Calculations on BaLa6In [P4/mmm] with r²SCAN yield a formation energy per atom of -0.15 eV atom⁻¹.